Formula  Case  Functional  Remark  Bond length C-H [Å]  Height above the adsorbate-free surface's top heavy atom [Å]
hydroxylated α-cristobalite SiO2(101) (single silanols, 4.9 OH/nm²)  C atom (in C13H17O4Zr; bonded to H, 2 C and Zr; C-C 1.41 to 1.42 Å, C-Zr 2.52 Å; one of 4 alike) of the adsorbed product of the step O-Zr(MeCp)2(OMe)* + O3 → O-Zr(MeCp)(OMe)(MeCpO3)* (earlier: Zr(MeCp)2Me(OMe) binds at O-H and loses Me as CH4), coverage 0.61 per nm²  r2SCAN+rVV10  the product may have lower forms  1.08  3.9